{"compound": "trigonal Cs3Li2YBr9", "space_group": "P-3m1, No. 164", "method": "r2SCAN+rVV10", "saturation magnetic polarisation Js [T]": 0.024, "spin polarization at the Fermi level [%]": -65}
{"compound": "La4Ag2N", "space_group": "P21/m", "method": "r²SCAN", "saturation magnetic polarisation Js [T]": 0.054, "spin polarization at the Fermi level [%]": 11}
{"compound": "rhombohedral LiTlRu2O8", "space_group": "R-3, No. 148", "method": "r²SCAN", "saturation magnetic polarisation Js [T]": 0.13, "spin polarization at the Fermi level [%]": 100}
{"compound": "cubic Co3Pd", "space_group": "Pm-3m, No. 221", "method": "r²SCAN", "saturation magnetic polarisation Js [T]": 1.48, "spin polarization at the Fermi level [%]": -62}
{"compound": "orthorhombic AmZr2F11", "space_group": "Ibam, No. 72", "method": "r²SCAN", "saturation magnetic polarisation Js [T]": 0.33}
{"compound": "hexagonal Eu(SH)I", "space_group": "P63mc, No. 186", "method": "r2SCAN+rVV10", "saturation magnetic polarisation Js [T]": 0.73}
{"compound": "monoclinic CaNp(PO4)2", "space_group": "C2, No. 5", "method": "r²SCAN", "saturation magnetic polarisation Js [T]": 0.23}
{"compound": "orthorhombic Mn3Ta2Se8", "space_group": "Pbam, No. 55", "method": "r²SCAN", "saturation magnetic polarisation Js [T]": 0.35, "spin polarization at the Fermi level [%]": -100}